First-principles data

Compound, Symmetry, Case, measured, Functional, Remark, Result
MgGeAs₂, "Pna2₁, No. 33", -, -, PET-MAD-S 1.6 (machine-learned potential), -, Hill shear modulus 26.61 GPa; isotropic Young's modulus in the Voigt–Reuss–Hill (VRH) scheme 69.07 GPa; polycrystalline Poisson's ratio ν (Hill average) 0.297; polycrystalline P-wave velocity 4.736 km s⁻¹; shear sound speed (polycrystalline) 2.543 km s⁻¹; Debye temperature from elastic constants 289.5 K
Ti₃NiN, "Cmcm, No. 63", on the lattice of Zr3NiN, -, PET-OMat-S (machine-learned potential), without LO-TO splitting, highest Γ-point phonon frequency 388 cm^-1
Al₂PSb, "P3m1, No. 156", -1.5% uniaxial strain along [11-20], -, GGA-PBEsol, -, wavenumber of the lowest-lying optical phonon at the Brillouin zone centre (negative if imaginary) 60.05 cm^-1; lattice thermal conductivity (κxx + κyy + κzz)/3 at room temperature 25.73 W/(m·K); lattice thermal conductivity perpendicular to the c axis at room temperature 29.20 W/(m·K); lattice thermal conductivity in the c direction at room temperature 18.78 W/(m·K); average lattice thermal conductivity of the isotopically pure crystal at room temperature 26.11 W/(m·K)
YPt2Cu, P4/mmm, -, -, HSE, -, mean density of states in a window of roughly ±0.2 eV centred on EF 0.137 states/eV per atom
IrCuGa4, I422, -, -, r²SCAN, -, phonon resistivity ρph perpendicular to c at room temperature 34.73 μΩ cm; phonon-limited resistivity along the c axis at room temperature 47.81 μΩ cm; λe-ph 1.095; electronic mean free path at room temperature 3.012 nm
Zn3TeS2, I212121, +3% biaxial strain in the (001) plane, -, HSE, -, calculated smallest valence-to-conduction band gap at the same k-point 1.704 eV
Si₂STe₃, "Cm, No. 8", -, -, r2SCAN+D3(BJ), -, electron effective mass m* 0.54 mₑ
Sn₂Ge₅C, "Cmm2, No. 35", -0.8% biaxial strain in the (100) plane, -, r²SCAN, -, mean density of states in a window of roughly ±0.2 eV centred on EF 0.094 states/eV per atom; elastic strain energy 1.397 meV/atom; direction-averaged in-plane stress σip (positive for tension) -1.275 GPa
SrLaO₄, "Cm, No. 8", +2.25% biaxial strain in the (100) plane, -, GGA-PBEsol, -, elastic strain energy 4.014 meV/atom; direction-averaged in-plane stress σip (positive for tension) 1.731 GPa
RbNaCdF₆, "P312, No. 149", +3% shear strain between [11-20] and [0001], -, CHGNet 0.3.0 (machine-learned potential), -, wavenumber of the lowest-lying optical phonon at the Brillouin zone centre (negative if imaginary) 19.41 cm^-1
Sr3CeHg4, Im-3m, -, -, GGA-PBEsol, -, total magnetic moment per atom 0.14 μB/atom
Zr3Ru6Sn2Ge, Immm, -, -, HSE, -, "highest phonon frequency at q = 0 for the cell used in the calculation 257.3 cm^-1; energy of mixing ΔE_mix (reference states: ZrRu₂Sn and ZrRu₂Ge, both in space group Fm3̄m) 10.89 meV/atom"
Ta2WNbC4, Cmmm, -, -, r²SCAN, -, ΔEf -0.50 eV per atom
YNi₄Sn, "Cmmm, No. 65", -, -, HSEsol, -, volume per atom 14.6 Å³ per atom
NaLiTe, "P4₂/mmc, No. 131", -, -, GGA-PBEsol, -, ΔEf -0.91 eV per atom
SnPtSe₄, "Imma, No. 74", -, -, PET-MAD-S 1.6 (machine-learned potential), -, volume per atom 25.8 Å³ per atom
Li₃InMn₄Sn₄, "I4mm, No. 107", -, -, HSE, -, total magnetic moment per atom 1.41 μB/atom
Rb₂AgInF₆, "Fm3̄m, No. 225", -, -, PET-OMAD-S (machine-learned potential), without LO-TO splitting, highest Γ-point phonon frequency 488 cm^-1
RbAcTe₂, "P6₃/mmc, No. 194", on the lattice of CsAcTe2, -, r²SCAN, without LO-TO splitting, highest Γ-point phonon frequency 132 cm^-1
SrPbCdO₂ICl, "Cm, No. 8", on the lattice of CaPbCdO2ICl, -, RS-DDH, -, calculated VBM–CBM gap 4.43 eV
Ba₃Zn₂Sb₄, "C2/m, No. 12", -, -, LDA+U, -, volume per atom 31.2 Å³ per atom
Hf₂O, "P3̄m1, No. 164", -, -, r²SCAN, -, bulk resistivity at room temperature 22.4 μΩ cm
NiB, "P6₃/mmc, No. 194", -, -, r²SCAN, without LO-TO splitting, highest Γ-point phonon frequency 985 cm^-1
FrKCl₂, "R3̄m, No. 166", -, -, vdW-DF2, without LO-TO splitting, highest Γ-point phonon frequency 146 cm^-1
Ti₃S₂Se₄, "P3̄m1, No. 164", on the lattice of Ge3S2Se4, -, rVV10, -, mean density of states in a window of roughly ±0.2 eV centred on EF 0.335 states/eV per atom
Mg₂In₂O₅, "R3m, No. 160", -, -, GGA-PBEsol, -, electron effective mass m* 0.24 mₑ
GaScIn₂N₄, "Cm, No. 8", -2% biaxial strain in the (100) plane, -, DD-r2SCANH, -, calculated VBM–CBM gap 2.54 eV
LiInTe2, P3m1, -, "LiInTe2 (tetragonal, I-42d): band gap = 1.5 eV (direct)", r2SCAN+rVV10, -, calculated VBM–CBM gap 0.70 eV
MgHgZn2Se4, P3m1, -, -, GGA-PBEsol, -, compression modulus 55 GPa
RhCoPd₂As₂, "P4̄m2, No. 115", -, -, r²SCAN, -, ΔEf -0.37 eV per atom
MgSnSb2, I-42d, -, -, B1WC, -, calculated VBM–CBM gap 0.98 eV
BaLuO₆Br, "P312, No. 149", -, -, B3LYP, -, calculated smallest valence-to-conduction band gap at the same k-point 3.175 eV